Simulation summary

| Formula | Theory | Remark | Result |
|---|---|---|---|
| Fm-3m CaF2(110) on I41/a CaWO4(001), fit 3 | r2SCAN+rVV10 with HSE06 band edges | - | VBO (CaF$_2$ relative to CaWO$_4$) -1.53 eV; CBO (CaF$_2$ relative to CaWO$_4$) 2.38 eV |
| rhombohedral zinc metagermanate (0001) grown on hexagonal cadmium sulfide (0001)A | r2SCAN+rVV10 with HSE06 band edges | - | VBO (ZnGeO$_3$ relative to CdS) -1.23 eV; CBO (ZnGeO$_3$ relative to CdS) 1.04 eV |
| orthorhombic RuGa$_2$ (010) grown on tetragonal Ca$_3$BN$_3$ (110) | r2SCAN+rVV10 with HSE06 band edges | - | VBO (RuGa$_2$ relative to Ca$_3$BN$_3$) 0.730 eV; CBO (RuGa$_2$ relative to Ca$_3$BN$_3$) 0.0279 eV |
| trigonal magnesium bromide (0001) grown on PuBr3-type dysprosium chloride (021) | r2SCAN+rVV10 with HSE06 band edges | 4f levels left out | VBO (MgBr$_2$ relative to DyCl$_3$) 0.673 eV; CBO (MgBr$_2$ relative to DyCl$_3$) 1.35 eV |